* bare W(110), Cl atom (bonded to 3 W of the surface) of the adsorbed product of the step BCl3 → BCl2* + Cl*, coverage 0.88 per nm²: RPBE ΔSCF on r2SCAN+rVV10 geometries (remark: its lab check passed, but had no case like this; the product may have lower forms) core-level Cl 2p3/2 binding energy (from the Fermi level, calibrated to one measured line) 199.68 eV
* hydroxylated (-111) surface of monoclinic HfO2 with 2.3 terminal and 2.3 bridging OH groups per nm², Cl atom (bonded to Hf of the surface; accepting an H bond from O) of reacted SiMeCl3 (split into CH3Cl2Si (on Hf and O) and Cl (on Hf)), at a coverage of 0.76/nm²: HSE06 ΔSCF on r2SCAN+rVV10 geometries (remark: its lab check passed, but had no case like this; other products may be lower) core-level Cl 2p3/2 binding energy (from the vacuum level of the adsorbate-free surface, calibrated to one measured line) 202.87 eV
* bare monoclinic-phase ZrO2 (-111) substrate, Cl atom (bonded to 2 Zr of the surface) of reacted SiH3Cl (split into SiH3 (on O) and Cl (on Zr)), at a coverage of 0.75/nm²: HSE06 ΔSCF on r2SCAN+rVV10 geometries (remark: its lab check passed, but had no case like this; other products may be lower) core-level Cl 2p3/2 binding energy (from the vacuum level of the adsorbate-free surface, calibrated to one measured line) 203.25 eV
* bare TiN(100) surface, Cl atom (bonded to Ti of the surface) of the adsorbed product of the step WCl5 → WCl4* + Cl*, at a coverage of 0.86/nm²: RPBE ΔSCF on r2SCAN+rVV10 geometries (remark: its lab check passed, but had no case like this; may be in another magnetic state; the product may have lower forms) core-level Cl 2p3/2 binding energy (from the Fermi level, calibrated to one measured line) 197.86 eV
* bare In0.5Ga0.5As(110), Cl atom (bonded to Hf, and to In of the surface) of intact adsorbed HfCl4, coverage 0.69 per nm²: HSE06 ΔSCF on r2SCAN+rVV10 geometries (remark: its lab check passed, but had no case like this; the alloy is an ordered stand-in) core-level Cl 2p3/2 binding energy (from the vacuum level of the adsorbate-free surface, calibrated to one measured line) 204.26 eV
* bare Ru(0001), Cl atom (bonded to Hf, and to Ru of the surface; one of 2 alike) of intact adsorbed HfCp2Cl2, coverage 0.99 per nm²: PBEsol ΔSCF on r2SCAN+rVV10 geometries (remark: its lab check passed, but had no case like this; partly dissociated, with a bond stretched by over 18%) core-level Cl 2p3/2 binding energy (from the Fermi level, calibrated to one measured line) 198.83 eV
* bare β-Ga2O3(010), Cl atom (in Cl4Ta; bonded to Ta) of reacted TaCl5 (split into Cl4Ta (on Ga and O) and Cl (on Ga)), coverage 0.73 per nm²: r2SCAN ΔSCF on r2SCAN+rVV10 geometries (remark: its lab check passed, but had no case like this; the surface is metastable, as it has a lower form; other products may be lower) core-level Cl 2p3/2 binding energy (from the vacuum level of the adsorbate-free surface, calibrated to one measured line) 204.43 eV
* (0001) face of beta-Si3N4 bearing 6.0 OH and 6.0 NH species per square nanometre, Cl atom (bonded to Ta; accepting 2 H bonds from O; one of 5 alike) of intact adsorbed TaCl5, at a coverage of 0.67/nm²: r2SCAN ΔSCF on r2SCAN+rVV10 geometries (remark: its lab check passed, but had no case like this; the surface is metastable, as it has a lower form; a bond of the surface opens) core-level Cl 2p3/2 binding energy (from the vacuum level of the adsorbate-free surface, calibrated to one measured line) 204.17 eV
* clean Ge(100)-p(2×2) with buckled dimers, Cl atom (bonded to B; one of 2 alike) of intact adsorbed BCl3, at a coverage of 0.78/nm²: PBEsol ΔSCF on r2SCAN+rVV10 geometries (remark: its lab check passed, but had no case like this; partly dissociated, with a bond stretched by over 18%; at best metastable, as a reacted form is lower) core-level Cl 2p3/2 binding energy (from the vacuum level of the adsorbate-free surface, calibrated to one measured line) 203.88 eV
* Mo(110) surface with a 1/2 ML (2×1) oxygen overlayer in threefold sites, Cl atom (bonded to Mo; one of 3 alike) of intact adsorbed MoOCl4, at a coverage of 0.89/nm²: PBEsol ΔSCF on r2SCAN+rVV10 geometries (remark: its lab check passed, but had no case like this; partly dissociated, with a bond stretched by over 18%; at best metastable, as a reacted form is lower) core-level Cl 2p3/2 binding energy (from the Fermi level, calibrated to one measured line) 197.81 eV
* (101) facet of SiO2 in the α-cristobalite phase capped with 4.9 OCH3 per nm², Cl atom (bonded to C of the surface) of reacted AlCl3 (split into AlCl2 (on O) and CH3Cl (with CH3 from the slab, with no bond to the surface)), at a coverage of 0.61/nm²: r2SCAN ΔSCF on r2SCAN+rVV10 geometries (remark: its lab check passed, but had no case like this; other products may be lower) core-level Cl 2p3/2 binding energy (from the vacuum level of the adsorbate-free surface, calibrated to one measured line) 204.35 eV
* bare Cu(111), Cl atom (bonded to Al; Cl-Al 2.08 Å) of intact adsorbed Al2Cl6, coverage 1.14 per nm²: PBEsol ΔSCF on r2SCAN+rVV10 geometries (remark: its lab check passed, but had no case like this; partly dissociated, with a bond stretched by over 18%; at best metastable, as a reacted form is lower; the hole is probably overscreened in this small cell; a charge-transfer final state, so the main line may lie higher) core-level Cl 2p3/2 binding energy (from the Fermi level, calibrated to one measured line) 199.29 eV
* bare (111) slab of bixbyite-phase In2O3, Cl atom (in BCl2; bonded to B; one of 2 alike) of reacted BCl3 (split into BCl2 (on O) and Cl (on In)), at a coverage of 0.56/nm²: PBEsol ΔSCF on r2SCAN+rVV10 geometries (remark: its lab check passed, but had no case like this; other products may be lower) core-level Cl 2p3/2 binding energy (from the vacuum level of the adsorbate-free surface, calibrated to one measured line) 204.93 eV
* a-Al2O3 functionalized with OH at 7.2 groups/nm², Cl atom (in Cl5Si2; bonded to Si; one of 5 alike) of the adsorbed product of the step O-H* + Si2Cl6 → O-Si(SiCl3)Cl2* + HCl (SiCl3 = trichlorosilyl), at a coverage of 0.90/nm²: PBEsol ΔSCF on r2SCAN+rVV10 geometries (remark: its lab check passed, but had no case like this; one small patch, and a learned potential made the glass; the surface is metastable, as it has a lower form; the product may have lower forms) core-level Cl 2p3/2 binding energy (from the vacuum level of the adsorbate-free surface, calibrated to one measured line) 205.18 eV
* pristine CoSi2(111) terminated by a complete Si–Co–Si triple layer, Cl atom (in Cl5W; bonded to W; Cl-W 2.37 Å) of reacted WCl6 (split into Cl5W (on Co and Si) and Cl (on Si)), at a coverage of 0.91/nm²: r2SCAN ΔSCF on r2SCAN+rVV10 geometries (remark: its lab check passed, but had no case like this; other products may be lower; a charge-transfer final state, so the main line may lie higher) core-level Cl 2p3/2 binding energy (from the Fermi level, calibrated to one measured line) 197.27 eV
* bare Pt(111), Cl atom (in Cl4W; bonded to W, and to Pt of the surface) of the adsorbed product of the step WCl5 → WCl4* + Cl*, coverage 0.94 per nm²: RPBE ΔSCF on r2SCAN+rVV10 geometries (remark: its lab check passed, but had no case like this; the program warned about the relaxation's electronic state; the product may have lower forms) core-level Cl 2p3/2 binding energy (from the Fermi level, calibrated to one measured line) 197.88 eV
* bare AlN(10-10) surface, Cl atom (in Cl2HSi; bonded to Si) of reacted SiHCl3 (split into Cl2HSi (on Al and N) and Cl (on Al)), at a coverage of 1.08/nm²: PBEsol ΔSCF on r2SCAN+rVV10 geometries (remark: its lab check passed, but had no case like this; other products may be lower) core-level Cl 2p3/2 binding energy (from the vacuum level of the adsorbate-free surface, calibrated to one measured line) 204.80 eV
* bare Ir(111), Cl atom (bonded to W, and to Ir of the surface; Cl-W 2.55 Å, Cl-surface Ir 2.40 Å; one of 2 alike) of intact adsorbed WCl5, coverage 0.98 per nm²: PBEsol ΔSCF on r2SCAN+rVV10 geometries (remark: its lab check passed, but had no case like this) core-level Cl 2p3/2 binding energy (from the Fermi level, calibrated to one measured line) 198.32 eV
* La2O3(0001) (hexagonal, hydroxylated, 10.0 OH/nm²), Cl atom (in CH3AlCl; bonded to Al, and to La of the surface; accepting 2 H bonds from O) of the adsorbed product of the step O-H* + AlMe2Cl → O-AlMeCl* + CH4, at a coverage of 0.83/nm²: r2SCAN ΔSCF on r2SCAN+rVV10 geometries (remark: its lab check passed, but had no case like this; one of several forms of this termination; the surface is metastable, as it has a lower form; the product may have lower forms; a little less sure, as it converged slowly) core-level Cl 2p3/2 binding energy (from the vacuum level of the adsorbate-free surface, calibrated to one measured line) 202.97 eV
* clean Si(100)-p(2×2) with buckled dimers, Cl atom (bonded to Mo) of intact adsorbed MoCl5, at a coverage of 0.85/nm²: HSE06 ΔSCF on r2SCAN+rVV10 geometries (remark: its lab check passed, but had no case like this; may be in another magnetic state; at best metastable, as a reacted form is lower; less sure, as electrons probably drifted into a level that the hole pulls down) core-level Cl 2p3/2 binding energy (from the vacuum level of the adsorbate-free surface, calibrated to one measured line) 203.71 eV
* hydroxylated (0001) slab of wurtzite ZnO (bridging OH: 5.6 nm⁻²), Cl atom (bonded to Hf) of intact adsorbed HfCl4, at a coverage of 0.92/nm²: HSE06 ΔSCF on r2SCAN+rVV10 geometries (remark: its lab check passed, but had no case like this; the slab has an unscreened polarization field; the slab's own field lowers the top's lines by roughly 0.2 eV against the substrate's; a bond of the surface opens) core-level Cl 2p3/2 binding energy (from the vacuum level of the adsorbate-free surface, calibrated to one measured line) 202.56 eV
* distorted cubic TaN(100) without adsorbates, Cl atom (bonded to Ta of the surface; one of 3 alike) of reacted PCl3 (split into P (on N and Ta) and 3 × Cl (on Ta)), at a coverage of 0.65/nm²: PBEsol ΔSCF on r2SCAN+rVV10 geometries (remark: its lab check passed, but had no case like this; the thin slab distorts; the surface is metastable, as it has a lower form; the slab is probably too thin, so it may be 0.4 eV off; other products may be lower) core-level Cl 2p3/2 binding energy (from the Fermi level, calibrated to one measured line) 198.19 eV
* orthorhombic Hf0.5Zr0.5O2(100) on amorphous SiO2, added Cl atom (bonded to 1 Hf at 2.47 Å and 1 Zr at 2.52 Å with an angle of 103°; 0.1 Å into the amorphous SiO2 from the interface) at an O vacancy with added Cl (charge -1; 0.1 Å into the amorphous SiO2 from the interface) in a stack: PBEsol ΔSCF on HSE06 geometries (remark: atoms' shifts narrowly missed their lab check; one small model of the interface; the alloy is an ordered stand-in; includes a wider rearrangement of the stack; atoms move off their sites) core-level Cl 2p3/2 binding energy (from the valence band maximum of orthorhombic Hf0.5Zr0.5O2, calibrated to one measured line) 196.33 eV
* bare InP(110), Cl atom (in Cl5Si2; bonded to Si; one of 5 alike) of reacted Si2Cl6 (split into Cl5Si2 (on P) and Cl (on In)), coverage 0.68 per nm²: PBEsol ΔSCF on r2SCAN+rVV10 geometries (remark: its lab check passed, but had no case like this; other products may be lower) core-level Cl 2p3/2 binding energy (from the vacuum level of the adsorbate-free surface, calibrated to one measured line) 204.81 eV